Computed values

Task: estimate the r²SCAN+rVV10 result for a vacuum-separated Hf0.5Zr0.5O2 (001) slab containing 6 cation planes and constructed from the non-centrosymmetric orthorhombic structure (space group Pca2_1) (P ∥ c, Hf/Zr layer-ordered, 1×2 supercell, passivated by 2 OH⁻ on the +P face and 2 H⁺ on the −P face, 2 Nd_Hf + 1 V_O per 53 Å², dopants in the top cation layer of the +P face) (remark: not checked against measurements; includes a lasting rearrangement of the host; sensitive to the arrangement of H).
Answer: change on doping in the vacuum-level step (polarization's positive face minus polarization's negative face) -0.35 eV

Task: estimate the r²SCAN+rVV10 result for a vacuum-separated ZrO2 (001) slab containing 6 cation planes and constructed from the non-centrosymmetric orthorhombic structure (space group Pca2_1) (polar axis ∥ c, per 1×2 cell of 53 Å²: 2 OH⁻ on the positive face, 2 H⁺ on the negative face, 1 Be-for-Zr substitutions, 1 O vacancy, with Be in the surface cation layer at the positive end of the polarization) (remark: not checked against measurements; includes a lasting rearrangement of the host; sensitive to the arrangement of H).
Answer: change on doping in the vacuum-level step (polarization's positive face minus polarization's negative face) 0.20 eV